DFT results

Calculations on the (110) surface of ScTaFe2 [Fm-3m] (8.6 Å film) with DFT (PBEsol) (remark: doubtful) yield a surface energy γ of 2.46 J/m².